Compound & Symmetry & Theory & Result \\
\hline
monoclinic ZnHgRbCl$_5$ & C2/c & r2SCAN+rVV10 & cell volume per atom 28 Å³ per atom \\
triclinic Ag$_2$Sb$_2$S$_5$ & P$\bar{1}$ & r2SCAN & elastic stiffness constant C$_{11}$ 28.8 GPa; elastic stiffness constant C$_{12}$ 25.8 GPa; elastic stiffness constant C$_{13}$ 20.8 GPa; elastic stiffness constant C$_{22}$ 55.8 GPa; elastic stiffness constant C$_{23}$ 28.7 GPa; elastic stiffness constant C$_{33}$ 76.9 GPa \\
Rb2AgNp3S8 & P1 & r2SCAN+rVV10 & n(Rb 4p) per atom summed over filled states 6.0; mean energy of the filled rubidium 4p states measured from the valence band edge -10.71 eV; n(Ag 4d) per atom summed over filled states 9.8; mean energy of the filled silver 4d states measured from the valence band edge -3.24 eV; n(Np 6d) per atom summed over filled states 2.3; n(Np 5f) per atom summed over filled states 3.9 \\
triclinic ZnCu$_8$Pd$_2$ & P$\bar{1}$ & r2SCAN & unsigned quadrupole coupling constant (QCC) of Zn 6.91 MHz; highest-frequency Zn NQR line 1.98 MHz \\
RhCu2Sn4 & R-3m & r2SCAN & Bader partial charge averaged over Rh sites -0.83 e; Bader partial charge averaged over Cu sites -0.25 e; Bader partial charge averaged over Sn sites 0.33 e \\
CoNiAl2 & P4/mmm & r2SCAN & plasma energy 6.19 eV; r.m.s. Fermi speed 8.28 ×10⁵ m/s; bulk resistivity × electron mean free path 10.8 ×10⁻¹⁶ Ω m²; ω$_p$,min 6.06 eV; Drude plasma energy (maximum over directions) 6.42 eV; resistivity–mean free path product along the best axis 9.99 ×10⁻¹⁶ Ω m² \\
triclinic VFeBiO$_5$ & P$\bar{1}$ & r2SCAN+U & K$_0$ 58 GPa \\
Mg5Pt6In & Immm & r2SCAN & formation enthalpy -0.9 eV atom⁻¹ \\
CeAgGe & P63mc & r2SCAN & electron density-of-states effective mass 0.87 mₑ; effective conduction band density of states (300 K) 2e+19 cm^-3; spacing of the two lowest conduction bands in the spin channel of the CBM 0.19 eV; effective mass of a hole (m*$_h$) 0.85 mₑ; hole density-of-states effective mass 1.2 mₑ; effective density of states at the valence band edge at 300 K 3.2e+19 cm^-3 \\
orthorhombic Al$_6$Au$_2$Pt & Immm & r2SCAN & orbital-resolved DOS at E$_F$ for Pt 5d (eV⁻¹ per Pt atom) 0.15; orbital-resolved DOS at E$_F$ for Au 5d (eV⁻¹ per Au atom) 0.059; orbital-resolved DOS at E$_F$ for Al 3p (eV⁻¹ per Al atom) 0.35 \\
rhombohedral V$_2$TaC$_2$ & R$\bar{3}$m & r2SCAN & EFG V$_{zz}$ (Ta) -3.29 ×10²¹ V/m²; η of the EFG at Ta 0.00; unsigned quadrupole coupling constant (QCC) of Ta 252 MHz; highest-frequency Ta NQR line 54.1 MHz; EFG V$_{zz}$ (V) -1.36 ×10²¹ V/m²; η of the EFG at V 0.00 \\
TaMoRuPt & Pmmm & r2SCAN & formation enthalpy -0.4 eV atom⁻¹ \\
tetragonal BiSn$_2$In$_2$ & I4/mmm & r2SCAN+rVV10 & real part of the dielectric constant at a wavelength of 633 nm -33; imaginary part of the dielectric constant at a wavelength of 633 nm 36 \\
orthorhombic V$_4$Yb$_3$GdO$_{16}$ & C222 & r2SCAN & abs(m$_{spin}$) on Gd (SOC) 6.84 μB; abs(m$_{spin}$) on Yb (SOC) 0.88 μB; net spin moment μ$_S$ from a spin-orbit calculation 9.72 μB per formula unit \\
SrLaBi2S6 & P21/c & r2SCAN+rVV10 & K 53.1 GPa \\
tetragonal Sn$_4$BiTe$_3$ & I4/mmm & r2SCAN+rVV10 & ρλ along the worst axis 34.2 ×10⁻¹⁶ Ω m² \\